Within r2SCAN, AuInSn2 in Cmcm, no. 63 is found to have an average Au Bader charge of -0.99 e, an average In Bader charge of 0.32 e and an average Sn Bader charge of 0.33 e.
Sc5CoBi2 in Pbam, no. 55 was studied in r2SCAN, where its average Sc Bader charge equals 1.35 e, its average Co Bader charge equals -2.89 e and its average Bi Bader charge equals -1.94 e.
Li8ZrO6 in R-3, no. 148 was studied in r2SCAN, where its average Li Bader charge equals 0.88 e, its average Zr Bader charge equals 2.59 e and its average O Bader charge equals -1.60 e.
Within r2SCAN, MnPaSeS2 in P21/m is found to have an average Mn Bader charge of 1.24 e, an average Pa Bader charge of 2.16 e, an average Se Bader charge of -1.08 e and an average S Bader charge of -1.16 e.
C20H12ClFO2S in P-1, no. 2 was studied in r2SCAN+rVV10, where its average C Bader charge equals 0.05 e, its average H Bader charge equals 0.09 e, its average O Bader charge equals -1.24 e, its average S Bader charge equals 1.41 e, its average Cl Bader charge equals -0.27 e and its average F Bader charge equals -0.69 e.
Mg3Rh4Zn in R-3m was studied in r2SCAN, where its average Mg Bader charge equals 1.59 e, its average Rh Bader charge equals -1.27 e and its average Zn Bader charge equals 0.32 e.
Mn2NbAl in P4/mmm was studied in r2SCAN, where its average Mn Bader charge equals -0.44 e, its average Nb Bader charge equals 0.46 e and its average Al Bader charge equals 0.42 e.
Sc3RhCu2 in P-3m1, no. 164 was studied in r2SCAN, where its average Sc Bader charge equals 1.52 e, its average Rh Bader charge equals -2.02 e and its average Cu Bader charge equals -1.27 e.
Ca2YAl9 in R-3m, no. 166 was studied in r2SCAN, where its average Ca Bader charge equals 1.25 e, its average Y Bader charge equals 1.52 e and its average Al Bader charge equals -0.45 e.
Within r2SCAN, YPd4 in Imma, no. 74 is found to have an average Y Bader charge of 1.77 e and an average Pd Bader charge of -0.44 e.
Within r2SCAN, RbBe2(BO3)F2 in R32, no. 155 is found to have an average Rb Bader charge of 0.92 e, an average Be Bader charge of 1.77 e, an average B Bader charge of 2.42 e, an average O Bader charge of -1.69 e and an average F Bader charge of -0.90 e.
Within r2SCAN, IrV2Te6 in C2/m, no. 12 is found to have an average Ir Bader charge of -0.31 e, an average V Bader charge of 1.10 e and an average Te Bader charge of -0.32 e.
MoCr2Rh5 in I4/mmm, no. 139 was studied in r2SCAN, where its average Mo Bader charge equals 0.62 e, its average Cr Bader charge equals 0.92 e and its average Rh Bader charge equals -0.49 e.
Within r2SCAN+rVV10, Ba2IrPtN in P4/mmm, no. 123 is found to have an average Ba Bader charge of 1.32 e, an average Ir Bader charge of -0.10 e, an average Pt Bader charge of -1.27 e and an average N Bader charge of -1.27 e.
Within r2SCAN, Ca3OsN3 in P6_3/m, no. 176 is found to have an average Ca Bader charge of 1.41 e, an average Os Bader charge of 0.62 e and an average N Bader charge of -1.60 e.
Within r2SCAN, TiNiIrGa in I-4m2, no. 119 is found to have an average Ti Bader charge of 1.49 e, an average Ni Bader charge of -0.29 e, an average Ir Bader charge of -1.49 e and an average Ga Bader charge of 0.30 e.
KBa4Bi3O in I4/mcm, no. 140 was studied in r2SCAN+rVV10, where its average K Bader charge equals 0.72 e, its average Ba Bader charge equals 1.30 e, its average Bi Bader charge equals -1.49 e and its average O Bader charge equals -1.45 e.
CrRhGeO6 in P42nm was studied in r2SCAN+U, where its average Cr Bader charge equals 2.06 e, its average Rh Bader charge equals 1.76 e, its average Ge Bader charge equals 2.56 e and its average O Bader charge equals -1.06 e.
TlUF5 in P21/c was studied in r2SCAN+U, where its average Tl Bader charge equals 0.91 e, its average U Bader charge equals 2.91 e and its average F Bader charge equals -0.76 e.
Within r2SCAN+rVV10, La2Sb2TeS in P4mm, no. 99 is found to have an average La Bader charge of 1.71 e, an average Sb Bader charge of -0.49 e, an average Te Bader charge of -1.12 e and an average S Bader charge of -1.32 e.
Within r2SCAN, Ce2Ir7 in R-3m is found to have an average Ce Bader charge of 1.63 e and an average Ir Bader charge of -0.46 e.
FeCo2AuN in P4/mmm, no. 123 was studied in r2SCAN, where its average Fe Bader charge equals 0.96 e, its average Co Bader charge equals 0.65 e, its average Au Bader charge equals -0.84 e and its average N Bader charge equals -1.42 e.
Y5RuCu4 in P4/mmm, no. 123 was studied in r2SCAN, where its average Y Bader charge equals 1.51 e, its average Ru Bader charge equals -1.80 e and its average Cu Bader charge equals -1.44 e.
Td-WTe2 was studied in r2SCAN+rVV10, where its average W Bader charge equals 0.68 e and its average Te Bader charge equals -0.34 e.